Calculated properties

Within PBEsol, tetragonal Li4Zr2SiGeO10 (space group P-4m2) (on the lattice of Li4Ti2SiGeO10) is found to have a theoretical Eg (direct) of 5.033 eV. Within MACE-MPA-0 (machine-learned potential), tetragonal Ni8CAs (space group P4/mmm) is found to have a wavenumber of the lowest-lying optical phonon at the Brillouin zone centre (negative if imaginary) of -230.7 cm⁻¹. An isolated sheet of boron nitride was studied in PBE0@PBE, where its theoretical energy band gap equals 6.3 eV. Within r²SCAN, Sr2La2V4O11 (space group P1) is found to have a largest local spin magnetic moment μ_spin of 1.760 μB. orthorhombic hafnium(IV) oxide (space group Pca2_1) was studied in MACE-MPA-0 (machine-learned potential), where its energy relative to the P21/c phase equals 24.62 meV/atom. Within LDA, trigonal Al3NPAs (space group P3m1) is found to have a volume per atom of 17 Å³ per atom. alpha-disodium disulfide (+1.6% biaxial strain in the (0001) plane) was studied in GLLB-SC, where its theoretical energy band gap equals 2.2 eV. monoclinic In3SbP2 (space group Cc) was studied in PBE, where its formation energy equals -0.2 eV per atom. Within MACE-MPA-0 (machine-learned potential), trigonal Fe2ZnHgSb4 (space group P-3m1) is found to have a formation energy of 0.1 eV per atom. tetragonal Sc2O2Te (space group I4/mmm) was studied in r²SCAN, where its volume per atom equals 16 Å³ per atom. Within BLYP, orthorhombic Hf4Zr3Mn (space group Pmm2) is found to have a magnetic moment per atom of 0.4 μB/atom. Within PBE, monoclinic barium bismuth oxide (space group C2/m) is found to have a formation energy of -1.8 eV per atom. Within PBE, orthorhombic HfGeSi2O8 (space group Pmmm) (+3.6% uniaxial strain along [100], other dimensions held) is found to have a hole conductivity effective mass (directional harmonic mean) of 1.728 m_0 and a σ (uniaxial, tension positive) of 16.32 GPa. Within PBE, tetragonal Zr3TiO8 (space group I-42m) (+0.75% biaxial strain in the (001) plane) (remark: doubtful) is found to have an average electron effective mass of 2.64 m_0. orthorhombic Rb2Li3VO4 (space group Ibam) was studied in r²SCAN, where its magnetic moment per atom equals 0.2 μB/atom. Within PBE, monoclinic ScGa2AlO6 (space group Cm) is found to have a theoretical Eg (direct) of 2.770 eV. rhombohedral PdSnSb2 (space group R3m) was studied in LDA, where its volume per atom equals 30 Å³ per atom. monoclinic MgZn2SeTe2 (space group Cm) was studied in MACE-MPA-0 (machine-learned potential), where its shear modulus (VRH average) equals 18.12 GPa, its E_Hill equals 47.60 GPa, its Poisson's ratio (Voigt–Reuss–Hill average) equals 0.314, its speed of sound (longitudinal, polycrystalline) equals 3.790 km/s, its shear sound speed (polycrystalline) equals 1.975 km/s and its elastic Debye temperature θD equals 213.8 K. cubic cadmium gallium sulfide (space group Fd-3m) was studied in LDA, where its wavenumber of the lowest-lying optical phonon at the Brillouin zone centre (negative if imaginary) equals 70.74 cm⁻¹. Within MACE-MPA-0 (machine-learned potential), tetragonal Ga5P4Sb (space group I-4) is found to have a wavenumber of the lowest-lying optical phonon at the Brillouin zone centre (negative if imaginary) of 88.30 cm⁻¹. Within PBEsol, orthorhombic CaMg3H8 (space group Immm) (at 1.5 GPa) is found to have a volume per atom of 11 Å³ per atom. Within PET-OMat-S (machine-learned potential), hexagonal TaNbC2 (space group P-6m2) (-2.4% biaxial strain in the (11-20) plane) is found to have a volume per atom of 11 Å³ per atom. Within PBEsol, hexagonal dilithium peroxide (space group P6_3/mmc) (+1.5% biaxial strain in the (0001) plane) is found to have a lattice strain perpendicular to the (0001) planes of -0.243 %. Within r²SCAN, orthorhombic Nd2PtO4 (space group Cmmm) (on the lattice of Nd2NiO4) is found to have a largest local spin magnetic moment μ_spin of 3.001 μB. orthorhombic Fe3GeO5 (space group Pmn2_1) was studied in PBE+U, where its magnetic moment per atom equals 0.0 μB/atom. Within PBE+D3(BJ), 1T-platinum(IV) selenide (space group P-3m1) is found to have a N(EF) of 0.261 states/eV per atom. monoclinic zirconium titanate (space group Cm) was studied in rigid-ion Morse (force field) (remark: doubtful), where its volume per atom equals 14 Å³ per atom. monoclinic BaGa2Al2 (space group C2/m) was studied in r²SCAN+rVV10 (remark: doubtful), where its near-Fermi-level density of states (DOS, window half-width ≈ 0.2 eV) equals 0.244 states/eV per atom. Within PET-OMat-S (machine-learned potential), rhombohedral ZnSiPAs (space group R3m) is found to have a wavenumber of the lowest-lying optical phonon at the Brillouin zone centre (negative if imaginary) of 77.70 cm⁻¹. As2S3 (space group C2/m) was studied in r²SCAN+rVV10, where its wavenumber of the lowest-lying optical phonon at the Brillouin zone centre (negative if imaginary) equals 58.59 cm⁻¹. Within PET-OMat-S (machine-learned potential), rock-salt TiN (space group Fm-3m) (-0.75% biaxial strain in the (001) plane) is found to have a wavenumber of the lowest-lying optical phonon at the Brillouin zone centre (negative if imaginary) of 475.4 cm⁻¹. Within PBEsol, Hf2GeSiO8 (space group Cmmm) is found to have an average electron effective mass of 0.40 m_0.